Calculated properties

SCAN+rVV10 predicts that TlGeSbBr6 (P312) has a formation energy of -0.84 eV/atom.

MACE-MPA-0 (machine-learned potential) predicts that ordered Al0.5Ga0.5N (P21/m) (remark: doubtful: it includes the strain energy of another functional's geometry) has a formation energy of 0.01 eV/atom.

As measured, CNI (R3m) has a formation enthalpy of 39.71 kcal/mol, or 0.574 eV/atom (298 K). r²SCAN+D3(BJ) gives C3I3N3 (R-3c) (remark: doubtful: it includes the strain energy of another functional's geometry) a formation energy of 0.18 eV/atom.

SOGGA gives InSbS2 (C2/m) a formation energy of -0.36 eV/atom.